Calculated properties

PdAgF4 (C2/c, monoclinic), chlorine-on-fluorine substitution (Cl_{F}) (2-fold site), 1 in 16 by r²SCAN (remark: doubtful: the average over energy may be far from the value at the Fermi level itself, and can even change the other way) → electronic density of states near the Fermi level (within about 0.4 eV) 0.441 states/eV per atom
Hf2Ni3CuAl2 (P3m1, trigonal), iron-on-nickel substitution (Fe_{Ni}) (next to 3 Al, 1 Cu, 4 Hf and 3 Ni), 16.7% Fe by optB88-vdW → electronic density of states near the Fermi level (within about 0.4 eV) 0.610 states/eV per atom
Cu (Fm-3m), V substituting for Cu, 12.5% V by HSE06 → electronic density of states near the Fermi level (within about 0.4 eV) 0.289 states/eV per atom, spin polarization near the Fermi level -9.38 %, cell spin magnetic moment 3.121 Bohr magnetons, highest spin magnetic moment among all atomic sites 2.513 Bohr magnetons
YIrZn (P31m, trigonal), neutral yttrium self-interstitial (Y_{i}), 27-atom cell by HSE06 (remark: doubtful: a label or description may not fit the structure that was computed) → electronic density of states near the Fermi level (within about 0.4 eV) 0.439 states/eV per atom
MgBi2 (C2/m) by HISS → electronic density of states near the Fermi level (within about 0.4 eV) 0.361 states/eV per atom
SnGe2 (I-4m2, tetragonal) by HSE06 → electronic density of states near the Fermi level (within about 0.4 eV) 0.028 states/eV per atom
TaMo3Ge4Si4 (Pm), neutral Si vacancy (next to 2 Ge, 2 Mo, 2 Si and 2 Ta), 24-atom cell by HSE06 → electronic density of states near the Fermi level (within about 0.4 eV) 0.285 states/eV per atom
MoN (P63/mmc, hexagonal) by MS2 → electronic density of states near the Fermi level (within about 0.4 eV) 0.391 states/eV per atom
SnPtS3Te (Cm), neutral S vacancy (site 3 of 6), 24-atom cell by optB88-vdW → electronic density of states near the Fermi level (within about 0.4 eV) 0.173 states/eV per atom
MgTi2Sn (P4/mmm) by r2SCAN+SOC → electronic density of states near the Fermi level (within about 0.4 eV) 0.913 states/eV per atom
Hf4Ti2CN5 (P3m1, trigonal), neutral antisite nitrogen on the carbon sublattice (N_{C}), 48-atom cell by SOGGA → electronic density of states near the Fermi level (within about 0.4 eV) 0.304 states/eV per atom
Au4Ag7Sb (C2/m, monoclinic) by r2SCAN+D3(BJ)-ATM → electronic density of states near the Fermi level (within about 0.4 eV) 0.245 states/eV per atom